DFT results

r2SCAN gives rhombohedral LiO3Br in R3m, #160 a conduction-band effective mass of 0.80 m_e. PBEsol gives rhombohedral YScIn2N4 in R-3m, #166 a unit cell dimension a of 3.331 Å, a length of lattice vector c of 31.55 Å, a calculated density of 6.896 g/cm^3 and a mean nearest-neighbor separation of 2.318 Å.